## cubic Laves phase YRh2 (111) deposited on trigonal tantalum hemicarbide (0001)
r2SCAN+rVV10 results
interfacial work of separation: 4.09 J m⁻²
shortest film–substrate distance: 2.63 Å
work function difference (YRh2 minus Ta2C): -1.70 eV

## cubic antiperovskite Ca3PN (110) deposited on cubic strontium titanate (110)
r2SCAN+rVV10 results
interfacial work of separation: 0.843 J m⁻²
shortest film–substrate distance: 2.26 Å
interface dipole potential: -1.77 eV

## tetragonal yttrium tetraboride (100) deposited on hexagonal tungsten carbide (10-10), coincidence cell 2
r2SCAN+rVV10 results
interfacial work of separation: 2.85 J m⁻²
shortest film–substrate distance: 1.60 Å
work function difference (YB4 minus WC): -1.70 eV

## monoclinic arsenic telluride (100) deposited on rhombohedral sodium yttrium sulfide (0001)
r2SCAN+rVV10 results
interfacial work of separation: 0.251 J m⁻²
shortest film–substrate distance: 3.12 Å
interface dipole potential: 1.16 eV

## Rh(111) on HfO2(101) (tetragonal zirconia structure)
r2SCAN+rVV10 results
remark: this method failed a lab check: a work of adhesion's change between two substrates
interfacial work of separation: 1.54 J m⁻²
metal–substrate work of adhesion Wa (not exceeding 2σ_metal): 1.54 J m⁻²
contact angle θ: 115 degrees

## bct indium (101) deposited on cubic LaPt2 (100), coincidence cell 2
r2SCAN+rVV10 results
interfacial work of separation: 2.19 J m⁻²
shortest film–substrate distance: 2.68 Å
work function difference (In minus LaPt2): 0.0316 eV

## body-centered cubic niobium (110) deposited on orthorhombic scandium(III) sulfide (001)
r2SCAN+rVV10 results
remark: this method failed a lab check: work of separation
interfacial work of separation: 2.01 J m⁻²

## tetragonal tin dioxide (100) deposited on tetragonal barium titanate (110)
r2SCAN+rVV10 results
interfacial work of separation: 1.93 J m⁻²
shortest film–substrate distance: 1.93 Å
interface dipole potential: 1.61 eV

## face-centered cubic gold (110) deposited on cation-ordered rock-salt lithium orthoniobate (110), coincidence cell 2
r2SCAN+rVV10 results
remark: this method failed a lab check: work of separation
interfacial work of separation: 0.779 J m⁻²

## high-temperature barium metasilicate (001) deposited on tetragonal tin dioxide (100), coincidence cell 2
r2SCAN+rVV10 results
interfacial work of separation: 1.11 J m⁻²
shortest film–substrate distance: 2.10 Å
interface dipole potential: -3.54 eV

## 3C-Ag (110) deposited on tetragonal rubidium azide (100), coincidence cell 3
r2SCAN+rVV10 results
remark: this method failed a lab check: work of separation
interfacial work of separation: 0.426 J m⁻²

## hexagonal lanthanum (0001) deposited on face-centered cubic gold (110), coincidence cell 3
r2SCAN+rVV10 results
interfacial work of separation: 3.32 J m⁻²
shortest film–substrate distance: 2.85 Å
work function difference (La minus Au): -1.72 eV

## Fddd Sc2S3(001) on Pnma Sb2S3(101)
r2SCAN+rVV10 results
interfacial work of separation: 0.595 J m⁻²
shortest film–substrate distance: 2.45 Å
interface dipole potential: -0.251 eV

## Pm-3m NiAl(110) on Fd-3m Ge(110)
r2SCAN+rVV10 results
remark: this method failed a lab check: work of separation
interfacial work of separation: 2.06 J m⁻²

## rock-salt niobium nitride (100) deposited on hexagonal tungsten carbide (10-10)
r2SCAN+rVV10 results
interfacial work of separation: 3.63 J m⁻²
shortest film–substrate distance: 2.04 Å
work function difference (NbN minus WC): -2.45 eV

## P6422 TaSi2(0001) on Cmc21 BaMgF4(010), fit 2
r2SCAN+rVV10 results
remark: this method failed a lab check: work of separation
interfacial work of separation: 0.740 J m⁻²